formula  system  method  remark  energy of the solute at its most stable segregation site minus that on a substitutional site in bulk RhAl [eV]
RhAl (CsCl prototype), Σ3 (112)[1-10] symmetric tilt grain boundary, Ni on Al site  one impurity atom per 0.87 nm²  r²SCAN  not checked against measurements  -0.25